Computed values

crystal	case	theory	remark	segregation energy from a substitutional site in bulk Mo (negative if bound) [eV]
Mo (bcc) sigma-5 (310)[001] symmetric tilt boundary containing Br	solute on the Mo site 2.1 Å away from the interface plane, boundary area of 0.78 nm² per solute atom	r²SCAN	this method missed its lab check	-1.00